Calculated properties

Q: What does HSE06 on r2SCAN+rVV10 geometries give for O-deficient orthorhombic Pca2_1 ZrO2 with uncompensated vacancies on 3.12% of the O sites ((001) film at +2% biaxial strain, Zr32O62 cell) (remark: not checked against measurements)?
A: The calculated energy gap (counting any defect levels) is 2.14 eV.

Q: What does ωB97X-D3(BJ) give for gaseous Cr(C2H4)(CO)5 (name: pentacarbonyl(ethylene)chromium)?
A: The shortest Cr–C bond length (central atom to ligand) is 1.873 Å, the longest Cr–C distance from the central atom to a ligand is 2.292 Å, the smallest ∠(C–Cr–C) is 87 deg, the maximum C-Cr-C angle is 177 deg, the smallest C-Cr-C2H4 angle is 89 degrees and the largest C-Cr-C2H4 angle is 180 degrees.

Task: estimate the rev-vdW-DF2 result for solid C12H36AsClN2Si4 (SMILES C[Si](C)(C)N([As](Cl)N([Si](C)(C)C)[Si](C)(C)C)[Si](C)(C)C) (molecular crystal, space group Pbca, 8 formula units per primitive cell).
Answer: average arsenic–chlorine bond length 2.312 Å, average arsenic–nitrogen bond length 1.883 Å, average silicon–nitrogen bond length 1.780 Å, average silicon–carbon bond length 1.882 Å, smallest intermolecular H–H separation 2.10 Å and shortest Cl···H contact between neighbouring molecules 2.91 Å

Q: What does RPBE//r2SCAN+rVV10 give for the removal of one surface atom as SiF4(g) on rearranged bare C54-TiSi2(001) carrying 11.5 adsorbed F per nm² (1.57 nm² cell) (remark: not checked against measurements; a rebuilt layer, which a real surface needn't reach; an upper bound)?
A: The E_removal (easiest site found, any ligands from the surface) is -0.48 eV.

Q: What does r2SCAN+rVV10 give for the band of the antisymmetric Mo-F stretch of F bonded to Mo (mixed with the Mo-O stretch of OH bonded to Hf and Mo; one mode per cell) at the reacting site after the step O-MoF5* + H2O → O-MoF4(OH)* + HF (earlier: MoF6 binds at O-H and loses F as HF) on hydroxylated monoclinic HfO2(-111) with terminal and bridging OH densities of 2.3 and 2.3 nm⁻² respectively (1.3 nm² cell) (remark: such values missed their lab check in r2SCAN+rVV10; other bonds also changed, which the equation doesn't show; the product may have lower forms)?
A: The ω_harm is 629 cm^-1 and the ν̃_harm with H replaced by ²H is 626 cm^-1.

Task: estimate the r2SCAN+rVV10 result for the etch step (*Ge)SiH(OH)2 + H2O(g) → *GeH + SiH(OH)3(g) (H2O breaking the last Si-Ge back bond) on H/Ge(111) at a coverage of one H on every top-layer Ge atom (1.25 nm² cell).
Answer: Si-O distance at the transition state (a bond that the reaction forms) 1.85 Å, Ge-H distance at the transition state (a bond that the reaction forms) 2.49 Å, scissile O–H bond length in the transition structure 0.99 Å and scissile Si–Ge bond length in the transition structure 3.02 Å

Task: estimate the PBEsol on HSE06 geometries result for substitutional lanthanum on the zirconium site next to substitutional tungsten on the hafnium site (La_Zr–W_Hf) in HZO (HfZrO4) (space group No. 7) (polar orthorhombic phase, Hf and Zr in alternate (001) planes, charge -3, spin 1, about C1 symmetry, nucleus: La with 8 O at 2.22 to 2.65 Å, part of the defect, 3.66 Å from the atom with the most spin) (remark: hardly checked against measurements for such a metal; the isotropic part lacks core polarization).
Answer: isotropic hyperfine constant a_iso of ¹³⁹La 5.11 MHz and ¹³⁹La dipolar hyperfine term A_dip (A∥ = A_iso + 2A_dip) 0.56 MHz

Q: What does DFT-r2SCAN give for a Si dangling bond (backed by three O) with added Cl near the interface of SiO2 on Si0.5Ge0.5(001) strained to Si (3.2 Å into the amorphous SiO2 from interface 2) (remark: one site in one model; the site was built around H, so may be tight; a lower structure may be missing; not checked against measurements)?
A: The final-minus-initial energy of the passivation reaction, exchanging atoms with molecular Cl2, at E_F = E_v + E_g/2 of Si0.5Ge0.5 is -3.71 eV and the ΔE_r of passivation by HCl releasing 1/2 H2 (ΔE_r < 0 exothermic), E_F = midgap of Si0.5Ge0.5 is -2.74 eV.

Q: What does RPBE give for Ni3Sn4 (space group No. 12) (remark: not checked against measurements)?
A: The (ħω_p,xx)² along a is 17.0 eV², the yy component of the squared Drude plasma energy, along b is 29.5 eV² and the square of the intraband plasma energy, zz component is 18.2 eV².

Q: What does DFT (LDA) give for N,Cl-codoped monoclinic ZrO2 (P21/c) with N on 3.12% and Cl on 3.12% of anion sites (stress-free, Zr32O60N2Cl2 cell) (remark: not checked against measurements)?
A: The energy referenced to the polar Pca21 structure is -47.3 meV per formula unit.

Task: estimate the B3LYP-D4/C-PCM result for the fourth transition state in the aqueous cleavage of the Si-Sb bond of SiF3-SbH2 (a cluster model of antimony-doped silicon) by OH⁻ (3 further explicit waters, etchant at 1 mol/L, associative path; at this point: H transfer).
Answer: silicon–antimony separation along the bond to the leaving group 4.304 Å and imaginary frequency magnitude 1283 cm^-1

Task: estimate the DFT-r2SCAN result for substitutional carbon on the nitrogen site next to substitutional oxygen on the nitrogen site (C_N–O_N) in hexagonal boron nitride (at the measured lattice, charge 0).
Answer: QTAIM charge of a single B atom 0.8 Å away from the defect centre 2.09 e, net Bader charge of one boron atom located 1.9 Å from the center of the defect, for the lower-valued of 2 kinds of site there 2.12 e, net Bader charge of one boron atom located 1.9 Å from the center of the defect, for the higher-valued of 2 kinds of site there 2.24 e, mean Bader charge on 2 N atoms at 2.2 Å from the defect centre -2.23 e, QTAIM charge of a single B atom 2.6 Å away from the defect centre 2.25 e and QTAIM charge of a single B atom 2.7 Å away from the defect centre 2.11 e